DFT results

When a Sb atom (in C2H7NSSb; bonded to N and S, and to O of the surface) of the adsorbed product of the step O-Sb(NMe2)2* + H2S → O-Sb(NMe2)(SH)* + HNMe2 (earlier: Sb(NMe2)3 binds at O-H and loses NMe2 as HNMe2) on α-cristobalite SiO2(101) with 4.9 Q³ silanols/nm² (surface coverage 0.61 nm⁻²) is calculated with r²SCAN ΔSCF on r²SCAN+rVV10 geometries (remark: not checked against measurements; the product may have lower forms), the initial-state part of the Sb 3d5/2 shift (relative to Sb bonded to 3 N in gaseous Sb(NMe2)3) is 1.69 eV.